crystal  theory  remark  κAF at 300 K [W m-1 K-1]  thermal diffusivity α at 300 K [mm²/s]
Ta₂O₅–Bi₂O₃–La₂O₃–ZrO₂ glass (61.1 mol% Ta₂O₅, 13 mol% Bi₂O₃, 11.1 mol% La₂O₃, 14.8 mol% ZrO₂)  r2SCAN+rVV10  a learned potential made the glass; this method failed its lab check; its conductivities tend to be low  0.672  0.303
amorphous B37N32H31 at 2.405 g/cm³  r2SCAN+rVV10  a learned potential made the glass; the glass is under strong stress; this method failed its lab check; its conductivities tend to be low  1.51  0.659
amorphous Si78H22 at 2.140 g/cm³  r2SCAN+rVV10  a learned potential made the glass; this method failed its lab check; its conductivities tend to be low  0.595  0.350
ZnO–In₂O₃–Ga₂O₃–SnO₂ glass (65.4 mol% ZnO, 13.6 mol% In₂O₃, 9.9 mol% Ga₂O₃, 11.1 mol% SnO₂)  r2SCAN+rVV10  a learned potential made the glass; this method failed its lab check; its conductivities tend to be low  0.776  0.296
B₁₀C₇₅H₁₅ glass (2.943 g/cc)  r2SCAN+rVV10  a learned potential made the glass; the glass is under strong stress; this method failed its lab check; its conductivities tend to be low  2.12  1.01
Al₂O₃–BaO–SiO₂–B₂O₃ glass (38.3 mol% Al₂O₃, 35.5 mol% BaO, 22.7 mol% SiO₂, 3.5 mol% B₂O₃)  r2SCAN+rVV10  a learned potential made the glass; this method failed its lab check; its conductivities tend to be low  0.685  0.362
Al₂O₃–BaO–SiO₂–ZrO₂ glass (37 mol% Al₂O₃, 34.2 mol% BaO, 21.9 mol% SiO₂, 6.8 mol% ZrO₂)  r2SCAN+rVV10  a learned potential made the glass; this method failed its lab check; its conductivities tend to be low  0.682  0.351
SiO₂–CaO–TiO₂–Al₂O₃ glass (61.4 mol% SiO₂, 16.9 mol% CaO, 15.9 mol% TiO₂, 5.8 mol% Al₂O₃)  r2SCAN+rVV10  a learned potential made the glass; this method failed its lab check; its conductivities tend to be low  0.879  0.446
amorphous As17Ge14Se57Te12  r2SCAN+rVV10  a learned potential made the glass; this method failed its lab check; its conductivities tend to be low  0.140  0.109
amorphous Si85Y15 oxide  r2SCAN+rVV10  a learned potential made the glass; this method failed its lab check; its conductivities tend to be low  0.839  0.466
Ga₃₀Ge₃₉Se₃₁ glass (at.%)  r2SCAN+rVV10  a learned potential made the glass; this method failed its lab check; its conductivities tend to be low  0.306  0.190
O₇₁.₄₃P₂₈.₅₇ glass  r2SCAN+rVV10  a learned potential made the glass; this method failed its lab check; its conductivities tend to be low  0.565  0.309
Si₉₁O₉ glass (at.%, 2.122 g/cc)  r2SCAN+rVV10  a learned potential made the glass; this method failed its lab check; its conductivities tend to be low  0.677  0.432
B₁₇H₃₀N₃₈Si₁₅ glass (2.367 g/cc)  r2SCAN+rVV10  a learned potential made the glass; this method failed its lab check; its conductivities tend to be low  1.01  0.478
Al₂O₃–Y₂O₃–TiO₂ glass (66.7 mol% Al₂O₃, 13.5 mol% Y₂O₃, 19.8 mol% TiO₂)  r2SCAN+rVV10  a learned potential made the glass; this method failed its lab check; its conductivities tend to be low  1.28  0.513
SnO₂–HfO₂–Al₂O₃ glass (62.6 mol% SnO₂, 25.7 mol% HfO₂, 11.7 mol% Al₂O₃)  r2SCAN+rVV10  a learned potential made the glass; this method failed its lab check; its conductivities tend to be low  0.800  0.325
As₂₄Sb₂₄Te₂₉Se₂₃ glass (at.%)  r2SCAN+rVV10  a learned potential made the glass; this method failed its lab check; its conductivities tend to be low  0.148  0.116
amorphous As30Se70  r2SCAN+rVV10  a learned potential made the glass; this method failed its lab check; its conductivities tend to be low  0.142  0.106
Ge₂₀Sb₁₄Se₆₆ glass (at.%)  r2SCAN+rVV10  a learned potential made the glass; this method failed its lab check; its conductivities tend to be low  0.142  0.111
Al₂O₃–SiO₂ glass (86.9 mol% Al₂O₃, 13.1 mol% SiO₂)  r2SCAN+rVV10  a learned potential made the glass; this method failed its lab check; its conductivities tend to be low  1.54  0.623
amorphous Sb22Ge20Se58  r2SCAN+rVV10  a learned potential made the glass; this method failed its lab check; its conductivities tend to be low  0.159  0.120
amorphous As32Ge18Se31S19  r2SCAN+rVV10  a learned potential made the glass; this method failed its lab check; its conductivities tend to be low  0.159  0.115
ZrO₂–ZnO–Nb₂O₅–TeO₂ glass (79 mol% ZrO₂, 13.3 mol% ZnO, 2.6 mol% Nb₂O₅, 5.1 mol% TeO₂)  r2SCAN+rVV10  a learned potential made the glass; this method failed its lab check; its conductivities tend to be low  0.966  0.387
SiO₂–CaO–BaO glass (57 mol% SiO₂, 24 mol% CaO, 19 mol% BaO)  r2SCAN+rVV10  a learned potential made the glass; this method failed its lab check; its conductivities tend to be low  0.634  0.335
In₂O₃-SnO₂ glass (molar ratio 35.1:64.9)  r2SCAN+rVV10  a learned potential made the glass; this method failed its lab check; its conductivities tend to be low  0.778  0.316
As₁₀Se₇₆S₁₄ glass (at.%)  r2SCAN+rVV10  a learned potential made the glass; this method failed its lab check; its conductivities tend to be low  0.128  0.0992
ZrO₂–TiO₂–Nb₂O₅–TeO₂ glass (66 mol% ZrO₂, 8.2 mol% TiO₂, 3.1 mol% Nb₂O₅, 22.7 mol% TeO₂)  r2SCAN+rVV10  a learned potential made the glass; this method failed its lab check; its conductivities tend to be low  0.852  0.360
Al₂O₃–ZnO–P₂O₅ glass (47.2 mol% Al₂O₃, 42.5 mol% ZnO, 10.2 mol% P₂O₅)  r2SCAN+rVV10  a learned potential made the glass; this method failed its lab check; its conductivities tend to be low  0.949  0.412
Al₀.₃Mg₀.₂₈Si₀.₂₇Zr₀.₁₅O₀.₆₃N₀.₆₃ glass  r2SCAN+rVV10  a learned potential made the glass; this method failed its lab check; its conductivities tend to be low  1.13  0.496
Ge₃₆Sb₃₁Te₃₃ glass (at.%)  r2SCAN+rVV10  a learned potential made the glass; this method failed its lab check; its conductivities tend to be low  0.173  0.131
B₄₄Si₃₄C₂₂ glass (2.098 g/cc)  r2SCAN+rVV10  a learned potential made the glass; the alloy has partly unmixed; this method failed its lab check; its conductivities tend to be low  0.889  0.465
Ga₁₉Ge₂₅Te₁₀Se₄₆ glass (at.%)  r2SCAN+rVV10  a learned potential made the glass; this method failed its lab check; its conductivities tend to be low  0.194  0.135